First-principles data

Compound  Symmetry  Case  Method  Remark  Result
amorphous oxide with a metal composition of In:Ga:Zn = 10:1:1  -  O atom (bonded to 3 In at 2.13 to 2.15 Å), defect-free, quenched sample 5  HSE06 on r2SCAN geometries  such values missed their lab check; a learned potential made the glass  ¹⁷O NMR quadrupolar coupling parameter C_Q 5.03 MHz
Ru  P63/mmc  cleavage through a sheet of Co on Ru sites in the (0001) plane, 5.26 Co per nm² or 1 per 3 primitive cells of the plane, neutral cell, cut between atomic planes 2.13 Å apart  RPBE on rescaled r2SCAN geometries  not checked against measurements; may be of another magnetic state  Griffith work of fracture after relaxation (both fracture surfaces together) 4.62 J/m2
B4C  Cm  Pd_i center  DFT-HSE06  a lower state may be missing; a charge may not be stable; this method missed its lab check  maximum stable charge state 2 e
[Hf(HPO4)(OH)(H2O)4]⁺ in aqueous solution  -  pentagonal bipyramidal, singlet, ligand bound by 2 phosphoryl O, protonated at phosphoryl O; ligand, in any protonation state: phosphate  ωB97M-V/SMD//B3LYP-D4 with no outer waters  -  highest occupied molecular orbital (HOMO) energy -10.696 eV; lowest unoccupied MO energy (orbital may be spatially diffuse) 0.400 eV; continuum solvation energy -594.6 kJ mol⁻¹; μ about the COM 30.90 D
polar orthorhombic ZrO2 (No. 29) with 3.12% of the anions replaced by N and 1.56% of the O sites vacant to balance charge  -  clamped to the polar phase's (001) plane at +2% biaxial strain, in its own lowest orientation, Zr32O61N2 cell  r2SCAN+rVV10  -  V per cation 34.73 Å³; average in-plane stress (positive = tensile, negative = compressive) 5.7 GPa
the gas-phase ligand exchange NiCl2 + In(CH3)3 → Ni(CH3)Cl + In(CH3)2Cl  -  -  ωB97X-D3(BJ)  -  length of the new nickel–carbon bond in the first reaction product 1.92 Å; BO_Mayer(Ni–C) of the new bond in product 1 1.07; q_Ni (Hirshfeld, product 1) 0.45 e; newly formed In–Cl bond distance in product 2 2.36 Å; MBO of the newly formed In–Cl bond in product 2 0.92; q_Hirshfeld(In) in product 2 0.62 e
β-Si3N4(0001) with 6.0 Cl and 6.0 NH per nm²  -  etch step (*N)2(*NH)SiCl + Cl2(g) → (*N)(*NH)SiCl2 + *NCl (Cl2 breaking the Si-N back bond (to *N)), 1.50 nm² cell  ωB97M-V//r2SCAN+rVV10  not checked against measurements  E_ads of the reactant prior to reaction (more negative = stronger binding) -0.17 eV; reaction energy from the separated reactants to the product 2.80 eV
baddeleyite-type HfO2  -  F_O–Lu_Hf complex, on the O site with 3 Hf neighbours at a mean 2.08 Å, net spin 0 μB at charge 0 and 1 μB at charge -1  DD-r2SCAN  depends on the cell's size; the host also self-traps holes; such values missed their lab check  PL band width W(0 K) for hole capture by the -1 state 0.56 eV